Y3Mg3Ir2Zn [P-62m, #189], iridium-193 Mössbauer spectra; r²SCAN; quadrupole splitting (QS) at the Ir site 2.31 mm/s; electric field gradient Vzz at Ir 15.0 ×10²¹ V/m²; asymmetry parameter η of the Ir EFG tensor 0.00
RuIr2Zn [P4/mmm, #123], iridium-193 Mössbauer spectra; r²SCAN; quadrupole splitting (QS) at the Ir site 2.00 mm/s; electric field gradient Vzz at Ir 13.0 ×10²¹ V/m²; asymmetry parameter η of the Ir EFG tensor 0.00
TiAuZn [P-6m2], 197Au Mössbauer spectrum; r²SCAN; quadrupole splitting (QS) at the Au site 2.20 mm/s; electric field gradient Vzz at Au 20.7 ×10²¹ V/m²; asymmetry parameter η of the Au EFG tensor 0.01
ZrRhIrPt [Pmmm], 193Ir Mössbauer spectrum; r²SCAN; quadrupole splitting (QS) at the Ir site -1.16 mm/s; electric field gradient Vzz at Ir -7.52 ×10²¹ V/m²; asymmetry parameter η of the Ir EFG tensor 0.03